Compound	Case	Functional	Remark	¹¹⁵In nuclear quadrupole coupling constant (C_Q) [MHz]
low-density a-InGaZnO4 model with ρ = 5.24 g·cm⁻³	In atom (bonded to 5 O at 2.09 to 2.25 Å), undefected host, quenched structure no. 2	HSE06 on r2SCAN geometries	such values missed their lab check, which had only other elements; a learned potential made the glass	256